Q: What does rev-vdW-DF2 give for Ti₃SeTe₅ (#156) ([11̄00], [112̄0] shear strain component = +4.5%)?
A: The density of states within about 0.2 eV of the Fermi energy is 0.501 states/eV per atom, the energy difference ΔE with respect to the unstrained lattice is 5.755 meV/atom and the shear stress is 1.520 GPa.